Simulation summary

grain boundary diffusion of Cl along the Σ5 (310)[001] symmetric tilt grain boundary in fcc Ag by DFT-PBEsol (remark: the same calculation in r2SCAN missed its lab check) => migration energy of the substitutional chlorine–silver vacancy complex along [001] 0.76 eV, migration energy of the substitutional chlorine–silver vacancy complex along [1-30] 0.93 eV, chlorine interstitial or interstitialcy migration barrier in the [001] direction 0.44 eV, chlorine interstitial or interstitialcy migration barrier in the [1-30] direction 0.78 eV